DFT results

Within ωB97M-V//ωB97X-D3(BJ), the gas-phase dissociation MoF5(NHMe) → MoF5 + NHMe (remark: not checked against measurements) is found to have a BDE(0 K) of 1.98 eV.
the gas-phase dissociation SiF2(NEtMe) → SiF(NEtMe) + F was studied in CCSD(T)//ωB97X-D3(BJ) (remark: not checked against measurements), where its BDE(0 K) equals 4.46 eV.
Within ωB97M-V//ωB97X-D3(BJ), the gas-phase dissociation W(CO)5(OH2) → W(CO)4(OH2) + CO (remark: not checked against measurements) is found to have a BDE(0 K) of 1.57 eV.
Within ωB97M-V//ωB97X-D3(BJ), scission of the bond to H in gaseous CH₂=CHCN yielding CH₂CCN (parent molecule: acrylonitrile) (remark: not checked against measurements) is found to have a BDE(0 K) of 4.49 eV.
Within ωB97M-V//ωB97X-D3(BJ), the gas-phase dissociation Mo(O)HCl → MoHCl + O (remark: not checked against measurements) is found to have a BDE(0 K) of 6.52 eV.
the gas-phase dissociation CaO → Ca + O was studied in ωB97M-V//ωB97X-D3(BJ) (remark: not checked against measurements), where its BDE(0 K) equals 3.87 eV.
the gas-phase dissociation Si(NEt2) → Si + NEt2 was studied in ωB97M-V//ωB97X-D3(BJ) (remark: not checked against measurements), where its BDE(0 K) equals 3.88 eV.
Within CCSD(T)//ωB97X-D3(BJ), the gas-phase dissociation AlH2Ph → AlH2 + Ph (remark: not checked against measurements) is found to have a BDE(0 K) of 4.02 eV.